## cubic LaSe(100) on orthorhombic PdS2(001)
r²SCAN+rVV10 results
remark: this method failed a lab check: work of separation
work of separation: 1.31 J/m²